Compound & Symmetry & System & Method & Ionization potential (IP) [eV] \\
\hline
Sc3GaN4 & C2/m & (010) surface, 4.7 Å film & DFT (r2SCAN) & 3.7 \\
AlPo$_{2}$Tl (101) & I4/mcm, #140 & 5.4 Å film & HSE12 & 5.1 \\